Simulation summary

crystal	symmetry	functional	magnetic anisotropy constant [MJ/m³]	magnetic anisotropy energy [meV per magnetic atom]
Mg2CrRh9	P4/mmm	r2SCAN+SOC	0.080	0.083